Calculated properties

[r2SCAN+rVV10] Y2Ge2O7 (P2_1/c): density = 4.79 g/cc, energy above the convex hull of competing phases = 91 meV/atom, E_coh = 6.18 eV per atom
[r2SCAN+rVV10] half-Heusler MgCuSb (210) (F-43m): γ_surf = 1.05 J m-2